DFT results

Ru(Sn) in rocksalt SnTe in Fm-3m, #225 (1 of 16 replaced) was studied in TM (remark: doubtful: it includes the strain energy of another functional's geometry), where its ΔE_sub equals 1.90 eV. Neutral V(B) in MgB2F8 in C2/m, #12 (calculated in a cell of 33 atoms) was studied in rVV10, where its net spin magnetic moment per cell equals 1 Bohr magnetons and its largest atomic spin magnetic moment equals 0.483 Bohr magnetons. Within GGA-PBEsol, neutral Mn(Ni) in Mn2Ni in Pnma, #62 (calculated in a cell of 24 atoms) (remark: doubtful) is found to have a mean outward NN displacement Δr around the defect of -0.003 Å and a maximum displacement of a host atom from its unrelaxed position of 0.032 Å. Neutral Rh(Fe) in BaFeRhP2 in I-4m2, #119 (25-atom supercell, referenced to the pure elements) was studied in r²SCAN, where its E_f equals -1.17 eV. the LaIn3Bi2 (001) surface in C2/c, #15 (4.6 Å thin film) was studied in r2SCAN+SOC (remark: doubtful), where its electronic density of states near the Fermi level (within about 0.2 eV) equals 0.274 states/eV per atom. Within HSE, the TaRu3Co2Al4 (010) surface in Amm2, #38 (6.3 Å thin film) (remark: doubtful: it includes the strain energy of another functional's geometry) is found to have a surface energy γ of 2.33 J/m2. Within GGA-PBEsol, InAl2As3 in Cc, #9 (remark: without LO-TO splitting) is found to have a highest Γ-point phonon frequency of 354 cm⁻¹. Ge2Si3 in I-4m2 was studied in DD-r2SCANH, where its computed widest band gap in the vicinity of the Fermi level equals 0.968 eV and its computed HOMO-LUMO gap equals 0.968 eV.